formula	space group	system	method	remark	defect formation energy [eV]
Al2CuLiSe4	I-4	neutral aluminum-on-copper antisite defect (Al_Cu), vs. pure elements, 64 atoms/cell	r²SCAN+D3(BJ)	doubtful: it includes the strain energy of another functional's geometry	2.37
SnAlS2	R-3m	neutral carbon in an interstitial position (C_i), vs. pure elements, 28 atoms/cell	HSE06	doubtful: it includes the strain energy of another functional's geometry	2.64
SnCdNa2O4	P2/m	neutral tin-on-cadmium antisite defect (Sn_Cd), vs. pure elements, 32 atoms/cell	PBEsol	-	0.65
YCo4Ni8	C2/m	neutral Y-on-Co antisite, 26-atom cell, from the pure elements	HSE06	doubtful: it includes the strain energy of another functional's geometry	3.19
IrCs2FCl5	I4mm	neutral fluorine interstitial (F_i), vs. pure elements, 36 atoms/cell	vdW-DF-cx	doubtful: it includes the strain energy of another functional's geometry	-0.92
ordered Ga0.25Al0.75N	Cc	neutral gallium-on-aluminum antisite defect (Ga_Al) (site 3 of 3), vs. pure elements, 32 atoms/cell	PET-OMat-S (machine-learned potential)	-	1.87
RhPdBaGe2	I-4m2	neutral rhodium vacancy defect (v_Rh), vs. pure elements, 25 atoms/cell	PBEsol	-	1.46
In2Ti5Sb	I4/mmm	neutral antimony-on-titanium antisite defect (Sb_Ti) (next to 4 Sb and 8 Ti), vs. pure elements, 32 atoms/cell	r²SCAN	-	0.78
InRh4Mg5	P4/mmm	neutral magnesium vacancy defect (v_Mg) (site 1 of 3), vs. pure elements, 40 atoms/cell	PET-OMat-S (machine-learned potential)	-	3.32
Al2Ti5CN2	R-3m	neutral titanium vacancy defect (v_Ti) (next to 3 N), vs. pure elements, 40 atoms/cell	PET-OMat-S (machine-learned potential)	-	3.22
LaAl2Si2	I4/mmm	neutral Si-on-Al antisite, 45-atom cell, from the pure elements	HSE06	doubtful: it includes the strain energy of another functional's geometry	1.20
ZnPt6W	P4/mmm	neutral helium in an interstitial position (He_i), vs. pure elements, 32 atoms/cell	LDA	doubtful: it includes the strain energy of another functional's geometry	3.82
ordered Ge0.8Si0.2	I4_1/amd	neutral silicon vacancy defect (v_Si), 50-atom supercell, Si-rich conditions	LDA	doubtful: it includes the strain energy of another functional's geometry	2.73
NiPt7	Fm-3m	neutral boron in an interstitial position (B_i), vs. pure elements, 32 atoms/cell	HSE06	doubtful: it includes the strain energy of another functional's geometry	-1.61
PdNi3Ga3Al	R3	neutral C interstitial, 32-atom cell, from the pure elements	PBEsol	-	2.91
Ni4LaSi	Cmmm	neutral silicon vacancy defect (v_Si), vs. pure elements, 36 atoms/cell	HSE06	doubtful: it includes the strain energy of another functional's geometry	3.29